Calculated properties

| formula | system | functional | remark | ΔE_vac (adsorbate-covered minus adsorbate-free surface) [eV] |
|---|---|---|---|---|
| amorphous SiO₂ with a surface OH density of 4.1 nm⁻² | intact adsorbed SiCl2, adsorbed at a surface density of 0.69 × 10¹⁴ per cm² | r2SCAN on r2SCAN+rVV10 geometries | one small patch, and a learned potential made the glass; the surface is metastable, as it has a lower form; at best metastable, as a reacted form is lower | 0.49 |
| amorphous Al₂O₃ with a surface OH density of 7.2 nm⁻² | intact adsorbed BMe3, adsorbed at a surface density of 0.90 × 10¹⁴ per cm² | r2SCAN on r2SCAN+rVV10 geometries | one small patch, and a learned potential made the glass; the surface is metastable, as it has a lower form | 0.59 |
| amorphous HfO₂ with a surface OH density of 6.7 nm⁻² | intact adsorbed TaCl5, adsorbed at a surface density of 0.84 × 10¹⁴ per cm² | r2SCAN on r2SCAN+rVV10 geometries | one small patch, and a learned potential made the glass; a bond of the surface opens | 1.67 |
| bare Si(100) slab with p(2×2) dimer buckling | intact adsorbed CF3COOH, adsorbed at a surface density of 0.85 × 10¹⁴ per cm² | r2SCAN on r2SCAN+rVV10 geometries | at best metastable, as a reacted form is lower | 0.11 |
| a-Si₃N₄ surface at coverages of 4.3 nm⁻² for NH₂ and 4.3 nm⁻² for NH | intact adsorbed BuNH2, adsorbed at a surface density of 0.86 × 10¹⁴ per cm² | r2SCAN on r2SCAN+rVV10 geometries | one small patch, and a learned potential made the glass; the surface is metastable, as it has a lower form; a bond of the surface opens | -0.39 |